DFT results

r2SCAN+rVV10 gives the (041) surface plane of Sr₃Rh₂Sb₃ [Cmcm, #63] a specific surface energy of 0.73 J m-2. r²SCAN predicts that the (210) surface plane of Ba₂LaPaO₆ [Fm3̄m, #225] has a specific surface energy of 0.74 J m-2. r²SCAN predicts that the (111) surface plane of ZrRu₃C [Pm3̄m, #221] has a specific surface energy of 2.67 J m-2. r²SCAN gives the (201̄) surface plane of Tl₂SnSeS₂ [C2/m, #12] a specific surface energy of 0.17 J m-2. r²SCAN gives the (211) surface plane of La₄Pb₃ [I4̄3d, #220] a specific surface energy of 0.90 J m-2. r²SCAN predicts that the (001) surface plane of LaHo₂Si₄ [Immm, #71] has a specific surface energy of 1.15 J m-2. r²SCAN gives the (111̄) surface plane of Ca₁₅PbGe₁₆O₄₈ [Cm, #8] (remark: perhaps lowered by a distortion) a specific surface energy of 1.30 J m-2. r2SCAN+rVV10 predicts that the (001) surface of Sc5Bi4As [I4/mmm] has a specific surface energy of 0.59 J m-2.